First-principles data

## Zr-Cu-Zn compound ZrCu₂Zn₃ (P6/mmm, no. 191)
r²SCAN results
Fermi-surface rms of the electron group velocity: 0.62 ×10⁶ m/s
logarithmic average phonon frequency ω_log: 10 meV
ħω̄_2: 13 meV
electron-phonon coupling constant λ times mean square phonon energy: 86 meV²
phonon energy ħω where cumulative λ(ω) reaches λ/2: 9.4 meV
high-energy cut-off of the phonon spectrum: 42 meV